Calculated properties

Crystal	Symmetry	Case	Theory	Enthalpy of formation [eV per atom]
KScP$_2$O$_7$	P312	-	r²SCAN	-2.8
CsBi	I41/a	-	PBE	-0.4
KTlS	P2$_1$/m	-	r2SCAN+rVV10	-0.9
Sr$_2$OTe	P4/nmm	-	HSE06	-2.4
AgIrF7	Imma	-	r²SCAN	-1.5
Li$_2$PtSb$_2$	I4$_1$/amd	-	r2SCAN+rVV10	-0.6
BaPaUO6	P42/mmc	-	r2SCAN+U	-3.7
Ti2Co2GeSb	I-42d	-	PBE	-0.6
Ag$_3$Au$_5$Se$_2$S$_2$	P2/m	-	r2SCAN+rVV10	-0.1
Ca$_2$MoRu$_3$B$_4$	P2/m	-	r²SCAN	-0.3
KLi$_2$Gd$_2$As$_3$	P$\bar{6}$m2	-	r²SCAN	-1.2
Ti$_2$NbCu	P4/mmm	-	PBE	0.0
PrMo$_2$Si$_2$C	P4/mmm	-	PBE	-0.4
NiGaGe	Cmce	spin-unpolarized	r²SCAN	-0.2
Na$_3$ZnNi$_4$O$_8$	P2/m	-	r²SCAN	-1.4
BaIn2SiS6	P1	-	r2SCAN+rVV10	-1.2